Calculated properties

orthorhombic Hf₃MnN (Cmcm, #63) | r2SCAN meta-GGA | formation energy from the elements -0.77 eV atom⁻¹